{"formula": "CoAuSn2", "sg": "P-3m1, #164", "xc": "DFT-r2SCAN", "formation energy [eV/atom]": 0.0}
{"formula": "NiAu2Zn3", "sg": "P4/mmm, #123", "xc": "DFT-HSE06", "formation energy [eV/atom]": -0.2}
{"formula": "NbV2Si6", "sg": "C222, #21", "xc": "DFT-PBEsol", "formation energy [eV/atom]": -0.6}
{"formula": "GaAlAsSb", "sg": "Pmm2, #25", "xc": "PET-OMAD-S (machine-learned potential)", "formation energy [eV/atom]": -0.2}
{"formula": "NaBeAs", "sg": "P4/nmm, #129", "xc": "PET-OMat-S+D3(BJ) (machine-learned potential)", "formation energy [eV/atom]": -0.4}
{"formula": "CsRbAuI", "sg": "F-43m, #216", "xc": "PET-MAD-S 1.6+D3(BJ) (machine-learned potential)", "formation energy [eV/atom]": -1.1}
{"formula": "TiRhGe", "sg": "P6_3/mmc, #194", "xc": "PBEsol+SOC", "formation energy [eV/atom]": -0.8}
{"formula": "Ba2CrNbS4O2", "sg": "I4/mmm, #139", "xc": "DFT-PBEsol", "remark": "not the ground state", "formation energy [eV/atom]": -1.8}
{"formula": "NaLaTe2", "sg": "R-3m, #166", "xc": "PBEsol+D3(BJ)", "formation energy [eV/atom]": -1.3}
{"formula": "Hf4CB3", "sg": "P4/mmm, #123", "xc": "DFT-PBEsol", "formation energy [eV/atom]": -0.6}
{"formula": "Ti4N", "sg": "Cmmm, #65", "xc": "DFT-HSE06", "formation energy [eV/atom]": -0.9}
{"formula": "InGa2AlP4", "sg": "R3m, #160", "xc": "r²SCAN+D3(BJ)-ATM", "remark": "doubtful: it includes the strain energy of another functional's geometry", "formation energy [eV/atom]": -0.5}